| formula | theory | result |
|---|---|---|
| R3m GeTe(11-20)/P42/mmc PtS(101) heterojunction | r2SCAN+rVV10 with HSE06 band edges | valence band offset of GeTe with respect to PtS 0.735 eV; conduction band offset of GeTe with respect to PtS -0.126 eV |
| P42/mnm ZnSb2O6(100)/Imm2 SrSi6N8(100) heterojunction | r2SCAN+rVV10 with HSE06 band edges | valence band offset of ZnSb2O6 with respect to SrSi6N8 -1.76 eV; conduction band offset of ZnSb2O6 with respect to SrSi6N8 -3.39 eV |
| Fd-3m Ca2Ta2O7(100)/F-43m BN(110) heterojunction | r2SCAN+rVV10 with HSE06 band edges | valence band offset of Ca2Ta2O7 with respect to BN 1.45 eV; conduction band offset of Ca2Ta2O7 with respect to BN -0.634 eV |
| R-3m YOF(0001)/P63/mmc MoSe2(0001) heterojunction | r2SCAN+rVV10 with HSE06 band edges | valence band offset of YOF with respect to MoSe2 -2.16 eV; conduction band offset of YOF with respect to MoSe2 3.10 eV |
| Fd-3m Si(100)/P4/nmm LiOH(001) heterojunction | r2SCAN+rVV10 with HSE06 band edges | valence band offset of Si with respect to LiOH 1.49 eV; conduction band offset of Si with respect to LiOH -3.58 eV |
| P21/c ZnAs2(100)/I-4 Cu2ZnSnS4(001) heterojunction | r2SCAN+rVV10 with HSE06 band edges | valence band offset of ZnAs2 with respect to Cu2ZnSnS4 0.471 eV; conduction band offset of ZnAs2 with respect to Cu2ZnSnS4 0.0212 eV |
| Cmcm TlI(010)/Fd-3m Si(100) heterojunction, lattice match 3 | r2SCAN+rVV10 with HSE06 band edges | valence band offset of TlI with respect to Si -0.929 eV; conduction band offset of TlI with respect to Si 0.205 eV |
| Pnma Sr3SiO(100)/Fd-3m Ge(110) heterojunction | r2SCAN+rVV10 with HSE06 band edges | valence band offset of Sr3SiO with respect to Ge 0.0712 eV; conduction band offset of Sr3SiO with respect to Ge 0.0834 eV |
| Fd-3m Si(100)/I41/amd Mg2NF(001) heterojunction | r2SCAN+rVV10 with HSE06 band edges | valence band offset of Si with respect to Mg2NF 1.93 eV; conduction band offset of Si with respect to Mg2NF -0.626 eV |
| Pbcn CaB2O4(001)/R3m MoS2(0001) heterojunction | r2SCAN+rVV10 with HSE06 band edges | valence band offset of CaB2O4 with respect to MoS2 -1.58 eV; conduction band offset of CaB2O4 with respect to MoS2 4.23 eV |
| P63mc CdS(0001)A on Fm-3m PbS(111) | r2SCAN+rVV10 with HSE06 band edges | valence band offset of CdS with respect to PbS -1.57 eV; conduction band offset of CdS with respect to PbS 0.176 eV |
| I41/amd HfSiO4(101)/F-43m AlP(110) heterojunction | r2SCAN+rVV10 with HSE06 band edges | valence band offset of HfSiO4 with respect to AlP -2.27 eV; conduction band offset of HfSiO4 with respect to AlP 2.75 eV |